Computed values

alpha-quartz SiO₂, Fe dopant on a Si site, charge +1, spin 3/2, about C2 symmetry, nucleus: O with 1 Si at 1.66 Å and 1 Fe at 1.69 Å, 1.69 Å from the atom with the most spin, mean of 2 alike
functional: HSE06 hybrid DFT
isotropic ¹⁷O hyperfine constant A_iso: -28.0 MHz
axial component of the ¹⁷O hyperfine tensor, (A∥ − A_iso)/2: 6.69 MHz
¹⁷O nuclear quadrupole coupling e²Qq/h: -4.16 MHz
nuclear quadrupole coupling asymmetry η: 0.33
Voronoi spin population of the atom: 0.133 electrons
s-orbital spin population in the atom's PAW sphere: 0.010 electrons

monoclinic ZnGaInO₄ (P2/m), interstitial Ga, Ga and Zn ordered in rows, charge +2, spin 1/2, about Cs symmetry, nucleus: O with 2 Ga at 1.93 to 2.03 Å and 2 In at 2.27 Å, 3.07 Å from the atom with the most spin
functional: HSE06 hybrid DFT
remark: this charge is never the stable one
isotropic ¹⁷O hyperfine constant A_iso: -81.5 MHz
axial component of the ¹⁷O hyperfine tensor, (A∥ − A_iso)/2: -10.5 MHz
¹⁷O nuclear quadrupole coupling e²Qq/h: -1.95 MHz
nuclear quadrupole coupling asymmetry η: 0.86
Voronoi spin population of the atom: 0.073 electrons
s-orbital spin population in the atom's PAW sphere: 0.009 electrons

α-Al₂O₃ (R3̄c), complex of a H interstitial defect and a Si dopant on an Al site, charge -1, spin 1/2, about C3 symmetry, nucleus: O with 4 Al at 1.85 to 1.98 Å, 3.94 Å from the atom with the most spin, mean of 3 alike
functional: HSE06 hybrid DFT
isotropic ¹⁷O hyperfine constant A_iso: -4.64 MHz
axial component of the ¹⁷O hyperfine tensor, (A∥ − A_iso)/2: -0.44 MHz
¹⁷O nuclear quadrupole coupling e²Qq/h: 2.32 MHz
nuclear quadrupole coupling asymmetry η: 0.26
Voronoi spin population of the atom: 0.003 electrons
p-orbital spin population in the atom's PAW sphere: 0.002 electrons

monoclinic ZrHfO₄ (Pc), O vacancy, polar orthorhombic phase, Hf and Zr in alternate (001) planes, charge +1, spin 1/2, on the O site with 1 Hf and 2 Zr at a mean 2.11 Å, about C1 symmetry, nucleus: O with 2 Zr at 2.11 to 2.36 Å and 2 Hf at 2.18 to 2.19 Å, 4.5 Å from the atom with the most spin
functional: r²SCAN on HSE06 geometries
remark: in a test radical the isotropic part was over 25% off the all-electron value
isotropic ¹⁷O hyperfine constant A_iso: -12.6 MHz
axial component of the ¹⁷O hyperfine tensor, (A∥ − A_iso)/2: -4.16 MHz

baddeleyite-type HfO₂, S dopant on an O site, charge +3, spin 1/2, on the O site with 3 Hf at a mean 2.08 Å, about C1 symmetry, nucleus: O with 4 Hf at 2.10 to 2.26 Å, 2.89 Å from the atom with the most spin
functional: DD-PBE0 on HSE06 geometries
remark: this charge is never the stable one
isotropic ¹⁷O hyperfine constant A_iso: -5.05 MHz
axial component of the ¹⁷O hyperfine tensor, (A∥ − A_iso)/2: -2.36 MHz
¹⁷O nuclear quadrupole coupling e²Qq/h: -0.98 MHz
Voronoi spin population of the atom: 0.015 electrons

monoclinic ZrO₂, C dopant on an O site, charge -1, spin 1/2, on the O site with 4 Zr at a mean 2.21 Å, about C1 symmetry, nucleus: O with 4 Zr at 2.16 to 2.25 Å, 2.69 Å from the atom with the most spin
functional: HSE06 hybrid DFT
remark: this charge is never the stable one
isotropic ¹⁷O hyperfine constant A_iso: -9.01 MHz
axial component of the ¹⁷O hyperfine tensor, (A∥ − A_iso)/2: -4.99 MHz
¹⁷O nuclear quadrupole coupling e²Qq/h: -0.74 MHz
nuclear quadrupole coupling asymmetry η: 0.23
Voronoi spin population of the atom: 0.031 electrons
s-orbital spin population in the atom's PAW sphere: 0.001 electrons